CrZn (P4/nmm) (all spins aligned parallel) was studied in rMS-RPBEl, where its net magnetization equals 0.00 μB/atom.

Ir2Co7Ni (P3m1) (at 20 GPa) was studied in r2SCAN-L, where its net magnetization equals 1.26 μB/atom.

Ba$_{2}$Fe$_{2}$OSe$_{2}$H$_{2}$ (I4/mmm) was studied in OFR2, where its net magnetization equals 0.88 μB/atom.

Within PBEsol+SOC, Co$_{5}$CuP (P4/mmm) is found to have a net magnetization of 0.87 μB/atom.

Ba$_{3}$HfMn$_{2}$O$_{9}$ (P-3m1) ([0001]–[11-20] shear strain: +1.5%) was studied in hybrid DFT (HSE06), where its net magnetization equals 0.00 μB/atom.

Within DFT (r2SCAN), cobalt (Fm-3m) is found to have a net magnetization of 1.82 μB/atom. Measurements on it find a saturation moment per atom of 1.7 μB (close-packed cubic).

Pt$_{2}$CoNi$_{9}$ (P4/mmm) was studied in TM, where its net magnetization equals 0.71 μB/atom.

Within DFT (PBEsol), MnFe2In3 (Cmmm) is found to have a net magnetization of 1.27 μB/atom.